DFT results

r2SCAN+rVV10 predicts that CuTe(001) (Pmmn) grown on CdSe(11-20) (P63mc) has a shortest distance across the interface of 3.57 Å and an interfacial dipole of -0.24 eV.